TiSi₂(001) [Fddd]/Ag₂BaGeS₄(110)
functional: r²SCAN+rVV10
remark: this method failed a lab check: work of separation
interface separation energy: 1.25 J m⁻²

Sn(100) on TaC(110) (rock salt structure)
functional: r²SCAN+rVV10
work of interfacial separation per unit area: 2.65 J m⁻²
W_adh (upper limit 2 × metal surface energy): 1.19 J m⁻²
equilibrium wetting angle θeq: 0 degrees
interfacial distance: 2.30 angstrom

Os(0001) on MoN-ended MoN(11−20) (δ-MoN structure)
functional: r²SCAN+rVV10
work of interfacial separation per unit area: 4.46 J m⁻²
W_adh (upper limit 2 × metal surface energy): 4.46 J m⁻²
equilibrium wetting angle θeq: 77 degrees
interfacial distance: 2.04 angstrom

I-42d AgAlTe2(101) on F-43m CdTe(110)
functional: r²SCAN+rVV10
interface separation energy: 0.25 J m⁻²
minimum atom–atom distance between film and substrate: 2.72 angstrom
interface dipole potential step ΔV: 0.03 eV

Sn(100) on LaAlO3(10−10) (rhombohedral perovskite structure)
functional: r²SCAN+rVV10
remark: this method failed a lab check: a work of adhesion's change between two substrates
work of interfacial separation per unit area: 0.71 J m⁻²
W_adh (upper limit 2 × metal surface energy): 0.71 J m⁻²
equilibrium wetting angle θeq: 78 degrees

InAs(110)/CuGaSe₂(101)
functional: r²SCAN+rVV10
interface separation energy: 0.70 J m⁻²
minimum atom–atom distance between film and substrate: 2.29 angstrom
interface dipole potential step ΔV: -0.17 eV

SiSe₂(100)/Ge₂Sb₂Te₅(0001)
functional: r²SCAN+rVV10
interface separation energy: 0.15 J m⁻²
minimum atom–atom distance between film and substrate: 3.71 angstrom
interface dipole potential step ΔV: -0.08 eV

Ti₂AlC(0001)/Ca₂Sn(100)
functional: r²SCAN+rVV10
remark: this method failed a lab check: work of separation
interface separation energy: 1.69 J m⁻²